Calculated properties

the gas-phase dissociative ionization e⁻ + TaF3(NH2) → TaF3 + NH2⁺ + 2 e⁻ / r²SCAN-D4//ωB97X-D3(BJ) (remark: not checked against measurements) / thermochemical threshold at 0 K: 14.93 eV
reaction TiCl4* + SiCl3* → TiCl3* + SiCl4* on Si-terminated TiSi(210) (axes b < c < a) / harmonic transition-state theory on optB88-vdW//rev-vdW-DF2 (remark: the same calculation in rev-vdW-DF2 missed its lab check on barriers) / log10 of the site-normalized forward rate constant in s⁻¹ at unit coverages, 200 °C: -9.1 / log10 of the site-normalized forward rate constant in s⁻¹ at unit coverages, 300 °C: -5.3 / log10 of the site-normalized forward rate constant in s⁻¹ at unit coverages, 400 °C: -2.7 / log₁₀(k_−1/s⁻¹), reverse step, per site with θ = 1 for each reacting adsorbate, T = 300 °C: 8.0
Mo(110) slab with a p(2×1) array of O adatoms in threefold-coordinated hollows (½ monolayer), surface Mo atom (bonded to 2 O and 10 Mo, and to I of the adsorbate; 1.0 Å below the adsorbate-free surface's top heavy atom; one of 2 alike) beside reacted SiH2I2 (split into SiH2 (on O) and 2 × I (on Mo)), adsorbed at an areal density of 0.89/nm² / r²SCAN ΔSCF on r²SCAN+rVV10 geometries (remark: its lab check passed, but had no case like this; other products may be lower) / Mo 3d5/2 binding energy (referenced to the Fermi level, calibrated to one measured line): 228.24 eV / binding energy offset of the molybdenum 3d5/2 photoemission peak from the substrate's own peak: 0.35 eV / ΔBE_initial(Mo 3d5/2) vs. substrate peak: 0.51 eV / screening component of the substrate-referenced molybdenum 3d5/2 binding-energy shift: -0.16 eV
Mn at the Σ7 (321) symmetric tilt boundary with a [$\bar{1}$11] tilt axis in fcc iridium, solute concentration per unit boundary area: 1.21 nm⁻² / RPBE (remark: the same calculation in r2SCAN missed its lab check; the functionals disagree on the sign) / most negative segregation energy among the sites, from the most stable site in bulk Ir (negative = attractive): -0.02 eV
anatase TiO$_2$ with 1 Ti replaced by Zr in a supercell of 8 formula units, (001) epitaxial film at a biaxial misfit strain of -2%, P1 phase / DD-PBE0 on r²SCAN+rVV10 geometries (remark: not checked against measurements) / calculated E$_g$: 3.81 eV
L11 CuPt in R$\bar{3}$m / RPBE + Boltzmann transport with electron-phonon scattering (remark: the same calculation in r2SCAN missed its lab check on Hall coefficients for a constant mean free path; so anisotropic that a polycrystal's value can lie far from the mean) / ordinary Hall coefficient R$_0$ at 295 K in a weak field parallel to a (negative for electron-like carriers): 0.239 ×10⁻¹⁰ m³/C / normal Hall coefficient at 295 K in a weak magnetic field parallel to c (negative for n-type conduction): 1.87 ×10⁻¹⁰ m³/C / ordinary Hall effect (OHE) coefficient averaged over orientations at 295 K (weak field, negative for electrons): 0.782 ×10⁻¹⁰ m³/C / phonon-limited Hall mobility at 295 K from direction-averaged transport coefficients: 21 cm²/Vs
substrate-free HfO$_2$ film 5 cation layers thick, cut parallel to the (111) plane of the monoclinic P21/c crystal, H$_2$O uptake: 1 per 49 Å² per face / one-shot HSE06 on r²SCAN+rVV10 orbitals and geometries (remark: not checked against measurements) / E − E$_{ref}$ (ref.: bulk monoclinic P21/c with isolated H$_2$O at 0 K): 253.5 meV per cation
bare W(110) surface, surface W atom (bonded to 10 W, and to N of the adsorbate; 0.1 Å above the adsorbate-free surface's top heavy atom; one of 4 alike) beside reacted Ta(NMe2)5 (split into C8H24N4Ta (on W) and C2H6N (on W)), adsorbed at an areal density of 0.88/nm² / r²SCAN on r²SCAN+rVV10 geometries (remark: other products may be lower) / ground-state Bader charge of W: 0.20 e / final-state partial charge on W from Bader analysis, including the charge of the core hole: -0.37 e / full span of initial-state W 4f7/2 XPS shifts within the set of like atoms (highest − lowest): 0.06 eV
Mg-substituted ZnO in the rocksalt structure (Mg cation-site fraction 66.7%), cell and ions relaxed to zero stress, single Mg$_{32}$Zn$_{16}$O$_{48}$ SQS cell / PBEsol (remark: the same calculation in r2SCAN+rVV10 missed its lab check) / energy relative to the wurtzite phase: -80.0 meV per formula unit
monoclinic ordered Hf$_{0.5}$Zr$_{0.5}$O$_2$ in Pc, interstitial H next to O-site F, polar orthorhombic phase, Hf and Zr in alternate (001) planes, charge -1, spin 1/2, on the O site with 1 Hf and 2 Zr at a mean 2.11 Å, about C1 symmetry, nucleus: Zr with 6 O at 2.12 to 2.48 Å, 1 F at 2.15 Å and 1 H at 2.16 Å, with the most spin / DD-PBE0 on HSE06 geometries (remark: this charge is never the stable one) / site spin magnetisation (Voronoi-cell integration): 0.357 electrons
4H-SiC(0001) with 1 ML of OH (one atop each surface Si), reaction O-H* + SiMe3(NMe2) → O-SiMe3* + HNMe2 (SiMe3(NMe2) = (dimethylamino)trimethylsilane), 0.98 nm² periodic slab model / ωB97M-V//r²SCAN+rVV10 (remark: r2SCAN+rVV10 missed its lab check on barriers; a higher saddle may lie on the way; on the hexagonally stacked one of this polytype's two terraces) / ΔE‡ (from the adsorbed state): 1.61 eV / E$_{TS}$ relative to the separated reactants: 0.92 eV
free pair of neutral calcium and silver atoms, pair potential normalized to the Coulomb repulsion of the bare nuclei, lowest electronic state obtained / scalar-relativistic r²SCAN (remark: not checked against measurements) / screening function Φ(R = 0.6 Å): 0.0424 / screening function Φ(R = 0.7 Å): 0.0285 / screening function Φ(R = 0.8 Å): 0.0191 / screening function Φ(R = 0.9 Å): 0.0131 / screening function Φ(R = 1 Å): 0.00927 / screening function Φ(R = 1.1 Å): 0.00662
the reaction SiI3N(CH3)2* → SiI2N(CH3)2* + I* on Si-terminated Mo3Si(110) / rev-vdW-DF2 (remark: not checked against measurements; an adsorbate has partly split) / reaction energy with each species adsorbed separately: -1.47 eV
an intermediate of the gas-phase ligand exchange MoO2Br2 + AlCl3 → MoO2BrCl + AlBrCl2, singlet, with both the old and the new bonds / ωB97X-D3(BJ) / entropy with respect to the infinitely separated reactants (298 K, 1 bar): -160.1 J/(mol K) / Hirshfeld charge of the first reactant fragment: 0.13 e
cubic Cu in Fm$\bar{3}$m, pair of substitutional magnesium (replacing copper) and interstitial boron atoms, supercell of 108 sites, pair distance 4.07 Å, 1 shared host neighbour, B with 6 neighbouring Cu / r2SCAN / minimum B-Cu distance: 1.93 Å
cubic Pt in Fm$\bar{3}$m, substitutional In / RPBE (remark: the same calculation in PBEsol missed its lab check) / one third of the trace of the isotropic elastic dipole tensor, Tr(P)/3 (positive if the defect expands the lattice): 5.8 eV
P substituting for one Si atom at a depth of 4.5 Å in Mo/Si-terminated tetragonal MoSi$_2$(110) / rev-vdW-DF2 / P height above the topmost atoms of the clean surface: -4.55 Å / off-site displacement of P: 0.04 Å / distance between P and the closest Mo atom: 2.53 Å / distance between P and the closest Si atom: 2.62 Å / net Bader charge of P: -0.67 e / Δr$_{max}$ (host atoms): 0.06 Å
beta-Si$_3$N$_4$, interstitial H next to Si-site Mg, charge state -1, C1 symmetry / RPBE at r²SCAN's lattice (remark: further local modes may be missing) / H–N bond length at the defect: 1.052 Å / d(H···N) from the defect H to the closest acceptor it faces: 1.724 Å
sphalerite-structure Al$_{0.75}$Sc$_{0.25}$N:Gd (12.5 at.% of cations), cell and ions relaxed to zero stress, single Al$_{30}$Sc$_{12}$Gd$_6$N$_{48}$ SQS cell / PBEsol (remark: not checked against measurements) / energy relative to the wurtzite phase: 107.9 meV per formula unit
wurtzite ZnO with Ca on 25% of the cation sites, (0001) film at +1% biaxial strain, one quasi-random Zn36Ca12O48 cell / LDA (remark: the same calculation in r2SCAN+rVV10 missed its lab check) / high-frequency relative permittivity ε$_∞$ perpendicular to c: 4.34 / optical dielectric constant along the c-axis: 4.35
SiCl$_2$N(C(CH$_3$)(NCH$_3$))(CH$_3$) on the NiSi(111) surface terminated by both Ni and Si / rev-vdW-DF2 / d$_{min}$(N–Si), adsorbate N to surface Si: 1.78 Å / d$_{min}$(C–Si), adsorbate C to surface Si: 2.02 Å / d$_{min}$(Si–Ni), adsorbate Si to surface Ni: 2.23 Å / minimum Si-Si bond length between adsorbate and surface: 2.73 Å / d$_{max}$(C-N) within the adsorbate: 1.57 Å / adsorbate C–C bond length: 1.52 Å
a-InGaZnO$_4$ (cooling rate 3 K/ps), Zn atom (bonded to 4 O and 1 H; to 4 O without the defect; 2.12 Å from the defect) at interstitial H (charge -1; as H on metal; nearest metals In at 1.8 Å, Zn at 1.9 Å, Zn at 2.1 Å, Zn at 2.3 Å and In at 3.2 Å) / r2SCAN (remark: such values missed their lab check; a learned potential made the glass; usually not the lowest form at this charge; includes a lasting rearrangement of the glass) / ⁶⁷Zn NQCC (C_Q): 20.9 MHz / asymmetry parameter of the nuclear quadrupole interaction: 0.57
1.85 at.% As-substituted Ge (Fd-3m, impurity density 8.1×10²⁰ cm⁻³), periodic neutral impurities, r2SCAN lattice of the undoped host, spin-orbit coupling neglected, conduction band minimum taken at the L point / TASK on r²SCAN geometries (remark: not checked against measurements) / Fermi energy measured from the bottom of the conduction band for rigid filling of the undoped host bands with as many electrons: 0.458 eV / electronic density of states at E$_F$ from the undoped band structure, rigidly filled with the same number of conduction electrons: 3.9e+21 per eV per cm³
gas-phase ion-pair formation e⁻ + MeCN → CH2CN⁺ + H⁻ + e⁻, parent molecule: acetonitrile / r²SCAN-D4//ωB97X-D3(BJ) (remark: not checked against measurements) / thermochemical threshold at 0 K: 13.56 eV